Computed values

Crystal	Method	Remark	Material density [g/cm3]	Young's modulus [GPa]	Average number of nearest neighbors per cation	Average bond length [Å]	Energy of formation [eV/atom]
melt-quenched amorphous Si0.68B0.17Al0.09Ba0.06O1.294N0.344	r2SCAN+rVV10	a learned potential made the glass	2.601	77.056	4.022	1.776	-2.489